Q: What does rev-vdW-DF2 give for Ti4ZrN4 [I4/m, #87] (ε_biax = -3% in the (001) plane) (remark: doubtful: the average over energy may be far from the value at the Fermi level itself, and can even change the other way)?
A: The density of states within about 0.2 eV of the Fermi level is 0.497 states/eV per atom.

Task: estimate the r2SCAN-L result for VCo2Zn [P4/mmm, #123].
Answer: density of states within about 0.2 eV of the Fermi level 1.177 states/eV per atom and mean Fermi velocity 1.682 10⁵ m/s

Task: estimate the rev-vdW-DF2 result for Al5N2As3 [Imm2, #44] (constrained to the Ga5N2As3 lattice).
Answer: density of states within about 0.2 eV of the Fermi level 0.051 states/eV per atom

Q: What does DFT (LDA) give for MoOBr2I2 [C2/m] (-0.75% biaxial strain in the (001) plane)?
A: The density of states within about 0.2 eV of the Fermi level is 0.279 states/eV per atom, the energy relative to the unstrained cell is 1.570 meV/atom and the mean in-plane stress, positive in tension is -1.278 GPa.